First-principles data

vacancy-ordered double perovskite caesium hafnium iodide, carriers: both
functional: a calculation of masses (PBEsol's bands fitted to HSE06's, with spin-orbit coupling)
valence band complexity factor Nv*K* from HSE06: 2.2
assured valence-band Fermi surface complexity factor Nv*K* from HSE06: 2.2
minimum vertical separation between the two highest valence bands near the VBM (HSE06): 0.00 eV

2H-LiNbS2 in P63/mmc, carriers: both
functional: a calculation of masses (PBEsol's bands fitted to HSE06's, with spin-orbit coupling only for holes)
valence band complexity factor Nv*K* from HSE06: 1
assured valence-band Fermi surface complexity factor Nv*K* from HSE06: 1
minimum vertical separation between the two highest valence bands near the VBM (HSE06): 0.75 eV

WMoSe2S2 in P-6m2
functional: DFT-HSE06
valence band complexity factor Nv*K* from HSE06: 1.8
valence-band DOS effective mass md* from HSE06: 0.91 mₑ
hole mass mh along the lowest-mass direction with the HSE06 hybrid functional: 0.46 mₑ
maximum effective mass of holes over all directions with the HSE06 hybrid functional: 1.75 mₑ
minimum vertical separation between the two highest valence bands near the VBM (HSE06): 0.62 eV
assured valence-band Fermi surface complexity factor Nv*K* from HSE06: 1.1

SrCaPb2S4 in P4mm, carriers: both
functional: a calculation of masses (PBEsol's bands fitted to HSE06's, with spin-orbit coupling)
valence band complexity factor Nv*K* from HSE06: 9.5
assured valence-band Fermi surface complexity factor Nv*K* from HSE06: 9.5
minimum vertical separation between the two highest valence bands near the VBM (HSE06): 0.04 eV